First-principles data

According to DFT-r2SCAN, beryllium incorporated on the platinum sublattice (BePt) in PtCu3 (Pm-3m, no. 221) (1/8 substitution) (remark: doubtful) has a density of states within about 0.4 eV of the Fermi level of 0.321 states/eV per atom. According to r2SCAN+D3(BJ), a neutral Sn vacancy in VSnS3Te (P3m1) (24-atom cell, from the pure elements) (remark: doubtful) has a formation energy of 5.7 eV. At the DFT-PBEsol level, the (101) surface plane of TiNi4Al5 (P4/mmm, no. 123) (11.2 Å slab) shows a work function of 4.4 eV. According to DFT-PBEsol, the (110) surface plane of TiVMoCo (P4mm, no. 99) (8.5 Å slab) has a work function of 4.5 eV.